Calculated properties

We ran HSE on neutral boron at an interstitial site in monoclinic NiAgCu$_6$ [Pm, no. 6] (32-atom simulation cell, with respect to the elemental phases) (remark: doubtful: it includes the strain energy of another functional's geometry) and found that its defect formation enthalpy ΔH$_f$ is 0.94 eV.

When tetragonal Ni$_5$Ga$_2$Sb [I4/mmm, no. 139] is calculated with r²SCAN, the near-Fermi-level density of states (DOS, window half-width ≈ 0.4 eV) is 0.507 states/eV per atom.

We ran GGA-PBEsol on a (110) film of TiPt2Al (about 8 Å thick, with Sn for the outermost Al) and found that its electron work function is 4.42 eV.

We ran GGA-PBEsol on the (110) surface of Ti5Ru4Rh [P4/mmm] (8.6 Å film) and found that its electron work function is 4.58 eV.